Calculated properties

(2×1)-reconstructed Si(100) surface with each dimer atom capped by one F, surface Si atom (bonded to F and 2 Si, and to O of the adsorbate; 1.4 Å below the adsorbate-free surface's top heavy atom) beside reacted hexafluoroacetylacetone (enol) (inserted into a surface Si-Si bond), 0.85 nm⁻² coverage | r²SCAN on r²SCAN+rVV10 geometries (remark: other products may be lower) | ground-state QTAIM charge of Si 1.61 e | q_Bader(Si) with the core hole (hole charge included) 0.90 e
α-cristobalite-type SiO2(101) with a surface NH2 concentration of 4.9 × 10¹⁸ m⁻², surface Si atom (bonded to 3 O, and to O of the adsorbate; 1.5 Å below the adsorbate-free surface's top heavy atom) beside reacted atomic O (turned into H2NO (with NH2 from the slab, on Si)), 0.61 nm⁻² coverage | r²SCAN on r²SCAN+rVV10 geometries (remark: one of several forms of this termination; the surface is metastable, as it has a lower form; other products may be lower) | ground-state QTAIM charge of Si 3.22 e | q_Bader(Si) with the core hole (hole charge included) 3.48 e
β-Si3N4(0001) with 6.0 F and 6.0 NH per nm², surface Si atom (bonded to F and 2 N, and to O of the adsorbate; 1.1 Å below the adsorbate-free surface's top heavy atom) beside adsorbed atomic O, coverage 0.67 per nm² | r²SCAN on r²SCAN+rVV10 geometries (remark: a bond of the surface opens) | ground-state QTAIM charge of Si 3.15 e | q_Bader(Si) with the core hole (hole charge included) 3.24 e
Si0.5Ge0.5(100)-(2×1), with one H on each dimer atom, surface Si atom (bonded to Si and 2 Ge, and to Si of the adsorbate; 0.1 Å below the adsorbate-free surface's top heavy atom) beside the adsorbed product of the step Si-H* + Si2Cl6 → Si-Si(SiCl3)Cl2* + HCl (SiCl3 = trichlorosilyl), coverage 0.82 per nm² | r²SCAN on r²SCAN+rVV10 geometries (remark: one random arrangement of the alloy; the product may have lower forms) | ground-state QTAIM charge of Si 0.33 e | q_Bader(Si) with the core hole (hole charge included) -1.05 e